Calculated properties

| Compound | Space group | Case | Functional | Remark | ω_max(Γ) [cm-1] |
|---|---|---|---|---|---|
| CaTaO3 | I4/mcm | - | SevenNet-l3i5 (machine-learned potential) | without LO-TO splitting | 698 |
| cubic perovskite cesium lead iodide | - | - | CHGNet 0.3.0 (machine-learned potential) | without LO-TO splitting | 77 |
| GaAl2 | P-3m1 | - | DFT (PBE) | without LO-TO splitting | 258 |
| Co4GeSi3 | R3 | at 3 GPa | DFT (PBE) | without LO-TO splitting | 419 |
| rock-salt titanium carbide | - | (111) plane strained biaxially by +2% | MEAM (force field) | without LO-TO splitting | 696 |
| tetragonal Al1 Ba1 La1 O4 | #107 | - | SevenNet-0 (machine-learned potential) | without LO-TO splitting | 548 |
| Pd2AuBi | Fm-3m | - | PET-OMAD-S (machine-learned potential) | without LO-TO splitting | 137 |
| monoclinic Nb2 Ni1 Si8 Ti5 | #6 | - | PET-OMat-S (machine-learned potential) | without LO-TO splitting | 440 |
| orthorhombic Au1 Cs1 Te1 | #51 | (001) plane strained biaxially by -3.6% | DFT (PBEsol) | without LO-TO splitting | 203 |
| In2PAs | P-4m2 | +6.75% shear strain between [001] and [100] | DFT (PBEsol) | without LO-TO splitting | 301 |
| tetragonal S1 Se2 Te1 Zn4 | #111 | - | DFT (PBEsol) | without LO-TO splitting | 277 |
| orthorhombic O8 Ti3 V1 | #21 | - | PET-OMat-S (machine-learned potential) | without LO-TO splitting | 777 |